First-principles data

| compound | space group | theory | result |
|---|---|---|---|
| AgCuCdSiS4 | I-4 | r2SCAN | hole eff. mass (ab plane) 1.2 m₀; c-axis hole effective mass 1.4 m₀ |
| Cs2RbSrF5 | Immm | r2SCAN | effective hole mass parallel to b 7.4 m₀; c-axis hole effective mass 9.5 m₀ |